Computed values

| Formula | System | Theory | Remark | O 1s BE shift (initial state only) vs. mean O BE of the defect-free film [eV] | Initial-state O 1s core-level binding energy shift relative to the same atom in the defect-free structure [eV] |
|---|---|---|---|---|---|
| amorphous form of InGaZnO4 | O atom (bonded to 2 In and 2 Zn; 3.46 Å from the defect) at interstitial H (charge -1; as a hydroxyl; nearest metals Ga at 2.5 Å, In at 2.6 Å, Zn at 2.8 Å, Zn at 2.9 Å and In at 3.1 Å) | r2SCAN | not checked against measurements; a learned potential made the glass; it may ionize in a larger cell; metals trap two of the electrons, and in HSE06 such forms are almost never as stable as charge +1; without the cell's charged background, about 0.2 eV higher per unit of positive charge; with the core hole its sign may differ | -0.41 | 0.05 |